DFT results

Q: What does ωB97M-V/SMD//B3LYP-D4 with no outer waters give for aqueous [Mn(C3H4N2)(H2O)5]²⁺ (octahedral, sextet, ligand bound by 1 ring N, protonated at ring N; ligand, in any protonation state: imidazole)?
A: The Wiberg bond order from Mn to the ligand's ring N is 0.22 and the Wiberg bond order from Mn to water is 0.14.

Q: What does ωB97M-V/SMD//B3LYP-D4 with no outer waters give for [Mn(C3H4N2)(OH)(H2O)4]⁺(aq) (octahedral, sextet, ligand bound by 1 ring N, protonated at ring N; ligand, in any protonation state: pyrazole)?
A: The Wiberg bond order from Mn to the ligand's ring N is 0.18, the Wiberg bond order from Mn to hydroxide is 0.29, the lowest Wiberg bond order from Mn to water is 0.12 and the highest Wiberg bond order from Mn to water is 0.13.